r2SCAN meta-GGA run on amorphous indium zinc oxide (2:1 In:Zn) with one O replaced by Cl, at an O site originally bonded to In at 2.10 Å, In at 2.18 Å, In at 2.26 Å, In at 2.26 Å, Fermi level at the conduction band minimum, against ½Cl2 and ½O2 (remark: a learned potential made the glass; not checked against measurements; one site in one model; the ion has left its site, so it's more like an interstitial near a neutral vacancy; in a larger cell the conduction band may take its electrons) finished: formation energy of the defect in the -1 charge state = 2.71 eV
r2SCAN meta-GGA run on an NbOI2-type monolayer of NbOCl2, at -2% strain along the halogen-bridged axis with the other axis held, relaxed from a polar start (remark: not checked against measurements) finished: theoretical energy gap = 1.13 eV
r2SCAN+rVV10//rev-vdW-DF2 run on loss of a C atom from COH* to give OH* + C* on an Al-terminated θ-CuAl2(001) slab (remark: not checked against measurements) finished: reaction energy at infinite separation of the adsorbed species = -1.81 eV
transition-state theory on rev-vdW-DF2//r2SCAN+rVV10 run on 2×1 reconstruction of the clean Si(001) surface, reaction SiHCl3(g) → SiCl3* + H* (dissociative adsorption; SiCl3 goes to the Ge atom and H to the Si atom) at neighbouring atoms of two dimers in one row (bare Si and bare Ge), 2.36 nm² cell (remark: r2SCAN+rVV10 missed its lab check on barriers; the path was followed in a higher electronic state) finished: log₁₀ of the rate of crossing the barrier from the gas, per free site, in s⁻¹, at p = 1 Torr and T = 400 °C = 1.0, log₁₀ of the rate of crossing the barrier from the gas, per free site, in s⁻¹, at p = 1 Torr and T = 600 °C = 1.1, log₁₀ of the rate of crossing the barrier from the gas, per free site, in s⁻¹, at p = 1 Torr and T = 800 °C = 1.2, log₁₀ of the rate of crossing the barrier from the gas, per free site, in s⁻¹, at p = 1 Torr and T = 1000 °C = 1.3, log10 k (s⁻¹) for barrier crossing from the adsorbed state, 400 °C = 9.2, log10 k (s⁻¹) for barrier crossing from the adsorbed state, 600 °C = 9.8